Calculated properties

According to r2SCAN+rVV10, a surface Cu atom (bonded to 8 Cu, and to O of the adsorbate; 0.1 Å above the adsorbate-free surface's top heavy atom) beside the adsorbed product of the step CoCp(CO)2 → Co(C5H5)(CO)* + CO* on pristine copper (100) substrate (surface coverage 0.99 nm⁻²) (remark: the product may have lower forms) has a smallest bond length d(Cu–Cu) of 2.48 Å, a longest Cu-Cu bond distance of 2.61 Å and a surface–adsorbate Cu–O bond length of 2.34 Å.